Computed values

When CNV2 (space group P4/mmm) is calculated with DFT (r2SCAN), the shear modulus is 190 GPa and the Young's modulus is 469 GPa. When BCsO6Si2 (space group P1) is calculated with DFT (r2SCAN), the density is 3.65 g/cm³ and the cohesive energy is 6.10 eV/atom.